Simulation summary

| formula | space group | method | result |
|---|---|---|---|
| Mg2ZnBi2 | P3m1 | r2SCAN+rVV10 | theoretical bandgap 0.00 eV |
| SrLaB12 | Fm-3m | DFT-r2SCAN | avg. Bader vol. (Sr) 16.5 Å³; avg. Bader vol. (La) 19.9 Å³; avg. Bader vol. (B) 9.0 Å³ |
| CaPtSi | Pnma | DFT-r2SCAN | enthalpy of formation -1.01 eV/atom |
| Ti2Ni9Al | P4/mmm | DFT-r2SCAN | volume per atom 11.2 Å^3/atom |
| SrLaMnN4 | P21/m | DFT-r2SCAN | electron effective mass along b 1.1 m₀; effective electron mass at 5° to the c direction 1.4 m₀; electron mass in a direction 5° away from the perpendicular to the b–c plane 5.8 m₀ |
| Ti2MnCo5B2 | P4/mbm | DFT-r2SCAN | shear elastic modulus 137 GPa; elastic modulus (E) 338 GPa; Poisson's ratio 0.23; theoretical density 7.39 g cm⁻³; hydrostatic bulk modulus 210 GPa; elastic anisotropy index Aᵁ 0.37 |
| C9H10ClNO5S | P-1 | r2SCAN+rVV10 | CBM effective mass 6.90 m₀ |
| La3YTe6 | P21/c | r2SCAN+rVV10 shifted to the HSE06 gap | theoretical absorption threshold measured from the band-gap energy 0.45 eV; threshold energy for direct absorption of 10 per micrometer 2.43 eV; α at 589 nm (direct transitions only) 0.75 per μm; ideal solar conversion efficiency of a 0.5 micron thick PV cell without phonon-assisted absorption 15.6 % |